Computed values

Task: estimate the r²SCAN result for orthorhombic Au3Ga2B [Pmm2].
Answer: cell volume per atom 16 Å^3/atom